DFT results

compound, case, theory, remark, quadrupole coupling eQVzz/h of ²⁷Al [MHz]
sapphire (aluminum oxide), "La-Zn pair (La_Al–Zn_Al), charge 0, spin 1/2, about C1 symmetry, nucleus: Al with 6 O at 1.80 to 1.98 Å, 1.97 Å from the atom with the most spin", PBEsol on HSE06 geometries, "the sign means little, as η is near 1", 4.15